Compound  Space group  System  Method  Remark  Result
ordered Mg0.25Zn0.75Se  P-43m  Al on the Zn site, ordered phase of the alloy, optimal growth conditions for incorporation, chemical potentials of -0.07 eV (Al) and 0 eV (Zn) relative to their elemental references  r2SCAN with HSE06 band edges  not checked against measurements  formation energy in the +1 charge state with the Fermi level at the valence band maximum -1.74 eV; formation energy in the -1 charge state with the Fermi level at the valence band maximum 4.30 eV; formation energy (EF = Eg/2) -0.42 eV
ordered In0.25Al0.75As  P-43m  La on the In site, ordered phase of the alloy, optimal growth conditions for incorporation, chemical potentials of -3.61 eV (La) and -0.74 eV (In) relative to their elemental references  r2SCAN with HSE06 band edges  not checked against measurements  formation energy in the +1 charge state with the Fermi level at the valence band maximum 2.48 eV; formation energy in the 0 charge state with the Fermi level at the valence band maximum 2.59 eV; formation energy (EF = Eg/2) 2.59 eV
ordered Ga0.125Al0.875N  Cm  Ag on the Ga site, ordered phase of the alloy, optimal growth conditions for incorporation, chemical potentials of 0 eV (Ag) and -0.27 eV (Ga) relative to their elemental references  r2SCAN with HSE06 band edges  not converged with the cell's size; not checked against measurements  formation energy in the -2 charge state with the Fermi level at the valence band maximum 10.76 eV
ordered In0.25Al0.75P  P-43m  Li on the Al site, chemically ordered alloy, elemental reservoirs (Δμi = 0 for all species)  HSE06  not checked against measurements  formation energy in the -2 charge state with the Fermi level at the valence band maximum 4.38 eV